Q: What does r2SCAN+rVV10 give for wurtzite indium antimonide (P6₃mc)?
A: The elastic constant C11 is 78.2 GPa, the elastic constant C12 is 33.5 GPa, the elastic constant C13 is 24.0 GPa, the elastic constant C33 is 92.1 GPa and the elastic constant C44 is 17.9 GPa.

Task: estimate the r2SCAN+rVV10 result for La₃MgBi₅ (P6₃/mcm).
Answer: La 5d electron count per atom (filled states) 2.1, La 4f electron count per atom (filled states) 0.2, normalized first moment of the occupied La 4f projected density of states about EF -1.09 eV, Bi 6s electron count per atom (filled states) 1.7, normalized first moment of the occupied Bi 6s projected density of states about EF -10.54 eV and Bi 6p electron count per atom (filled states) 3.6

Q: What does r2SCAN shifted to the HSE06 gap give for Ca₆N₃IF₂ (P3̄m1)?
A: The ordinary refractive index at 589 nm is 2.23 and the index of refraction along c at a wavelength of 589 nm is 2.26.

Task: estimate the r2SCAN result for NaLiCdF₄ (Imma).
Answer: electron effective mass m* 0.64 m_e

Q: What does r2SCAN give for La2RhSi2 (C2/m)?
A: The formation enthalpy is -0.90 eV atom⁻¹.

Q: What does r2SCAN give for CrPd₄Cu (P4/mmm)?
A: The mean atoms-in-molecules (AIM) basin volume for Cr is 10.7 Å³, the mean atoms-in-molecules (AIM) basin volume for Pd is 15.8 Å³ and the mean atoms-in-molecules (AIM) basin volume for Cu is 10.9 Å³.

Task: estimate the r2SCAN result for Ba2MgGa4Al3 (P-4m2).
Answer: Mg NQCC (absolute value) 4.52 MHz and position of the highest-frequency peak in the magnesium NQR spectrum 1.36 MHz

Q: What does r2SCAN+rVV10 give for RbK₂OBr (P4/mmm)?
A: The Rb 4p electron count per atom (filled states) is 6.0, the occupied Rb 4p band center relative to the valence band maximum is -11.57 eV, the K 3p electron count per atom (filled states) is 6.0, the occupied K 3p band center relative to the valence band maximum is -14.32 eV, the O 2p electron count per atom (filled states) is 5.4 and the occupied O 2p band center relative to the valence band maximum is -0.66 eV.

Q: What does r2SCAN give for Sc₆WO₁₂ (R3̄)?
A: The linear pressure coefficient of Eg is 2.9 meV/GPa, the theoretical volume deformation potential of the band gap aV is -0.53 eV and the K is 181 GPa.

Task: estimate the r2SCAN result for TaRuBe (P-62m).
Answer: mean atomic volume 12.9 Å³/atom

Task: estimate the r2SCAN+rVV10 result for chalcopyrite InAlAs2 (I-42d).
Answer: average net Bader charge per In atom 0.84 e, average net Bader charge per Al atom 2.08 e and average net Bader charge per As atom -1.46 e

Task: estimate the r2SCAN+rVV10 result for Rb₃NdHo₂Te₆ (C2/m).
Answer: hole effective mass along a 0.38 m_e, b-axis hole effective mass 0.38 m_e and out-of-plane hole effective mass (⊥ ab) 2.5 m_e